With r2SCAN meta-GGA, we obtain for the (010) surface of CsVSSe2 (P-1) (19.7 Å film) an IP of 3.4 eV. With DFT-LDA, we obtain for a sheet of TaMoReSe6 an IP of 5.4 eV. Calculations on a (112̄0) slab of bismuth indate (BiInO₃) (R3c) (11.7 Å film) with vdW-DF3-opt1 yield an IP of 6.3 eV. With HISS, we obtain for a (101̄0) thin film of beryllium nitride (Be₃N₂) (about 7 Å thick, with Zn for the outermost Be) an IP of 5.0 eV. Calculations on the (110) surface of InGeI3 (Cmcm) (12.4 Å film) with DFT-LDA yield an IP of 5.8 eV. Calculations on a (001) slab of thallium(I) chloride (TlCl) (Fm3̄m) (12.7 Å film) with LAK yield an IP of 5.9 eV. With r2SCAN meta-GGA, we obtain for a 2D sheet of ordered PtS₀.₅Te₁.₅ an IP of 4.9 eV. With HSEsol, we obtain for a (010) slab of Cd₂P₃I (C2/c) (4.6 Å film) an IP of 4.7 eV. Calculations on the (11-20) surface of In4GaAs5 (R3m) (8.5 Å film) with DFT (PBEsol) yield an IP of 4.9 eV. Calculations on a (112̄0) slab of V₂SiN₂S₂ (P6̄m2) (7.5 Å film) with DFT-LDA yield an IP of 5.6 eV. With DFT (PBEsol), we obtain for a (112̄0) slab of ordered Mg₀.₅Cd₀.₅S (R3m) (4.1 Å film) an IP of 6.3 eV. With BEEF-vdW, we obtain for a (100) slab of Mg₃SSe₂ (Immm) (9.5 Å film) an IP of 5.1 eV. With HSE06 hybrid DFT, we obtain for a Se-for-S substitution (next to 1 Mo and 2 W) in a sheet of ordered W₀.₅Mo₀.₅STe (1 in 12) (remark: doubtful) an IP of 4.8 eV. Calculations on a (110) film of Pb3S2I2 (about 12 Å thick (on the ordered crystal's own axes)) with SCAN+rVV10 yield an IP of 5.6 eV. With DFT (PBEsol), we obtain for the (001) surface of Tl2CO3 (C2/m) (12.8 Å film) an IP of 5.6 eV. With DFT-LDA, we obtain for a (100) slab of Cs₂MgBr₄ (I4/mmm) (8.0 Å film) an IP of 5.6 eV.